Calculated properties

aluminum fluoride AlF3, lattice F atom given an initial recoil energy, α-AlF3, CN = 2 (Al), 176 atoms, 0 K, knock-on ~3° from [11-20], 39° from the closest bond, miss distance 0.2 Å to the F atom 4.8 Å in front, one MD run with 22.6 eV PKA energy by r²SCAN molecular dynamics -> distance of the struck atom from its site (at 2.97 fs) 0.44 Å, distance of the struck atom from its site (at 4.46 fs) 0.65 Å, distance of the struck atom from its site (at 6 fs) 0.85 Å, distance of the struck atom from its site (at 9.4 fs) 1.21 Å, distance of the struck atom from its site (at 13.51 fs) 1.53 Å, distance of the struck atom from its site (at 19.87 fs) 1.89 Å
cubic indium phosphide InP (space group F-43m), lattice In atom given an initial recoil energy, 4-fold coordinated by P, 144 atoms in the cell, 0 K, knock-on direction ≈3° from [-1-1-1] and 68° from an outward bond vector, P atom 4.4 Å ahead and 2.2 Å off that line, one run with recoil energy 10.9 eV by r²SCAN molecular dynamics (remark: may be off, as a trajectory didn't conserve energy well) -> distance of the struck atom from its site (at 75.08 fs) 2.67 Å, distance of the struck atom from its site (at 110.77 fs) 3.35 Å, distance of the struck atom from its site (at 168.17 fs) 3.99 Å, distance of the struck atom from its site (at 251.65 fs) 4.43 Å, distance of the struck atom from its site (at 371.65 fs) 4.49 Å, distance of the struck atom from its site (at 559.49 fs) 5.27 Å
Si2N2O, recoiling Si atom, sinoite structure, axes c < b < a, bonded to 3 N and 1 O, 200-atom cell at 0 K, kicked about 3° off [100], 59° from pointing at a bonded neighbour, on a line that passes 1.5 Å from the N atom 0.9 Å ahead, one trajectory after a recoil of 51.4 eV by r²SCAN molecular dynamics -> distance of the struck atom from its site (at 36.26 fs) 4.84 Å, distance of the struck atom from its site (at 55.27 fs) 4.74 Å, distance of the struck atom from its site (at 83.15 fs) 4.68 Å, distance of the struck atom from its site (at 123.01 fs) 4.44 Å, distance of the struck atom from its site (at 184.8 fs) 4.77 Å, distance of the struck atom from its site (at 276.53 fs) 5.31 Å